Calculated properties

Q: What does r²SCAN+U give for YbCu2Mo3O12 in P21/m?
A: The minimum molybdenum–oxygen bond distance d_min is 1.74 angstrom, the minimum copper–oxygen bond distance d_min is 1.93 angstrom and the minimum ytterbium–oxygen bond distance d_min is 2.22 angstrom.

Task: estimate the r²SCAN+rVV10 result for AuAlTe2 in Pccm.
Answer: effective mass of electrons along the crystallographic c axis 0.27 m₀, me* along b 0.30 m₀ and electron mass parallel to the a-axis 0.58 m₀

Task: estimate the r2SCAN result for Y3Fe7Cu2 in R-3m.
Answer: free-carrier plasma frequency 3.14 eV, √⟨v_F²⟩ 2.87 ×10⁵ m/s, ρλ 18.5 ×10⁻¹⁶ Ω m², smallest intraband plasma frequency 2.97 eV, maximum plasma frequency 3.46 eV and ρλ along the most favorable axis 16.7 ×10⁻¹⁶ Ω m²

Task: estimate the HSE06 result for C15H13ClN2O2S in P-1.
Answer: computed Eg 3.1 eV